{"compound": "trigonal Lu8Y7ScO24(11-22)", "space_group": "P-3m1", "method": "DFT-r2SCAN", "surface energy per unit area [J m⁻²]": 1.49}
{"compound": "BeGeP2", "space_group": "I-42d", "method": "DFT-HSE06", "calculated minimum vertical gap between the valence and conduction bands [eV]": 1.92, "calculated band gap in the presence of spin-orbit coupling [eV]": 1.58}
{"compound": "monoclinic OsPdSb6", "space_group": "C2/m", "method": "DFT-r2SCAN", "net spin moment [μB per atom]": 0.00}
{"compound": "LiSc3Te4", "space_group": "I4/mmm", "method": "DFT-r2SCAN", "mass per unit volume [g cm⁻³]": 5.32, "E_compound − E_competing phases [meV atom⁻¹]": 46, "atomisation energy per atom [eV atom⁻¹]": 4.17, "Fermi-level density of states [per eV per atom]": 0.53}
{"compound": "Ca3Cu2Pb2As4", "space_group": "P-3m1", "system": "(0001) surface", "method": "DFT-r2SCAN", "surface energy per unit area [J m⁻²]": 0.08}
{"compound": "orthorhombic In2AlN3", "space_group": "Cmc2_1", "system": "Mg substitutional on In", "method": "the study of a defect (r²SCAN, against HSE06's band edges, with one trapped carrier's self-interaction removed)", "mid-gap defect formation energy in the most favourable chemical-potential limit [eV]": 1.15}
{"compound": "NaBa4Al2B8O18Cl3", "space_group": "P42nm", "method": "DFT-r2SCAN", "electronic part of the relative permittivity at the r²SCAN level": 2.76}
{"compound": "tetragonal Mg4CdTe5(210)", "space_group": "I-4", "method": "r²SCAN+rVV10", "ionisation energy [eV]": 5.98}
{"compound": "rhombohedral Ta8Ir", "space_group": "R-3", "method": "DFT-r2SCAN", "net spin moment [μB per atom]": 0.00}
{"compound": "Ag8CrSn3Te4S8", "space_group": "Fmm2", "method": "r²SCAN+rVV10", "site magnetic moment (max.) [μB]": 2.16, "J_s [T]": 0.00, "magnetic energy difference ΔE = E_other − E_FM (lowest-energy other order) [meV per magnetic atom]": -7}
{"compound": "orthorhombic CePt2Au3", "space_group": "Imm2", "method": "DFT-r2SCAN", "mass per unit volume [g cm⁻³]": 16.20, "E_compound − E_competing phases [meV atom⁻¹]": -9, "atomisation energy per atom [eV atom⁻¹]": 4.94, "Fermi-level density of states [per eV per atom]": 0.38}
{"compound": "rhombohedral Mg2Zn7", "space_group": "R-3m", "method": "DFT-r2SCAN", "mass per unit volume [g cm⁻³]": 5.87, "E_compound − E_competing phases [meV atom⁻¹]": 32, "atomisation energy per atom [eV atom⁻¹]": 1.61, "Fermi-level density of states [per eV per atom]": 0.25}
{"compound": "tetragonal SnGeSi2", "space_group": "I-42d", "method": "DFT-r2SCAN", "ΔE_f [eV atom⁻¹]": 0.10}
{"compound": "CoSnF6", "space_group": "R-3", "method": "r²SCAN+rVV10", "net spin moment [μB per atom]": 0.00}
{"compound": "Hf2CoIn", "space_group": "C2/m", "method": "r²SCAN+rVV10", "bulk modulus [GPa]": 117}
{"compound": "ScAu2In", "space_group": "Fm-3m", "method": "DFT-r2SCAN", "shear elastic modulus [GPa]": 27, "Young's modulus [GPa]": 75}
{"compound": "Sc8Ni2Ru", "space_group": "C2/m", "system": "(11-1) surface, no spin", "method": "DFT-r2SCAN", "surface energy per unit area [J m⁻²]": 1.35}
{"compound": "columbite-type ZnV2O6(010)", "method": "r²SCAN+rVV10", "surface energy per unit area [J m⁻²]": 0.77}
{"compound": "MgCoNi", "space_group": "Cmcm", "method": "DFT-r2SCAN", "ΔE_f [eV atom⁻¹]": -0.06}
{"compound": "tetragonal In2BiSb", "space_group": "P-4m2", "method": "r²SCAN+rVV10", "bulk modulus [GPa]": 42}
{"compound": "Sc12Ni6In", "space_group": "Im-3", "method": "DFT-r2SCAN", "elongation ratio of the Wulff shape": 1, "ECS flatness": 1, "Wulff-averaged surface energy [J m⁻²]": 1.42, "formation energy at a particle size of 5 nm [eV atom⁻¹]": -0.172, "Wulff shape sphericity Ψ": 0.98, "area fraction of {100} facets in the Wulff shape [%]": 21.1}
{"compound": "Ta2GaC MAX phase", "space_group": "P6_3/mmc", "method": "DFT-r2SCAN", "elongation ratio of the Wulff shape": 1.25, "ECS flatness": 1, "dominant facet family's share of the equilibrium crystal shape (ECS) area [%]": 49.5, "Wulff-averaged surface energy [J m⁻²]": 2.31, "formation energy at a particle size of 5 nm [eV atom⁻¹]": -0.314, "Wulff shape sphericity Ψ": 0.93}
{"compound": "Co2CrAl", "space_group": "Fm-3m", "method": "DFT-r2SCAN", "shear elastic modulus [GPa]": 116, "Young's modulus [GPa]": 295}
{"compound": "monoclinic Ag24VSb7S32(110)", "space_group": "Cm", "method": "DFT-r2SCAN", "surface energy per unit area [J m⁻²]": 0.19}
{"compound": "orthorhombic SrLaPt", "space_group": "Pmmn", "method": "DFT-HSE06", "calculated band gap [eV]": 0.00}
{"compound": "tetragonal Ta4NiB(210)", "space_group": "P4/mcc", "system": "no spin", "method": "DFT-r2SCAN", "surface energy per unit area [J m⁻²]": 3.05}
{"compound": "orthorhombic Pb5Cu2(CO3)(SO4)3(OH)6", "space_group": "Pmn2_1", "method": "DFT-r2SCAN", "bulk modulus [GPa]": 39}
{"compound": "rhombohedral HfTiN2", "space_group": "R-3m", "method": "r²SCAN+rVV10, for its lowest face", "surface energy [J m⁻²]": 1.86, "WF [eV]": 2.45}
{"compound": "monoclinic CuMn2O5(10-1)", "space_group": "C2/c", "method": "r²SCAN+U+rVV10", "remark": "perhaps lowered by a distortion", "surface energy per unit area [J m⁻²]": 1.52}
{"compound": "tetragonal Ti2Al", "space_group": "I4/mcm", "method": "DFT-r2SCAN", "mass per unit volume [g cm⁻³]": 3.91, "E_compound − E_competing phases [meV atom⁻¹]": 151, "atomisation energy per atom [eV atom⁻¹]": 4.51, "Fermi-level density of states [per eV per atom]": 0.87}
{"compound": "Mn3Ga2O8", "space_group": "C2/m", "system": "(11-1) surface", "method": "r²SCAN+U+rVV10", "surface energy per unit area [J m⁻²]": 1.00}
{"compound": "tetragonal Ca2Ge7O16", "space_group": "P-4b2", "method": "HSE06 (on a learned potential's structures, which DFT didn't relax again where its forces were small, with any size correction from that potential's own relaxations, and in HSE06's lattice)", "E_m (Cu_i, lowest-barrier path, HSE06) [eV]": 1.969}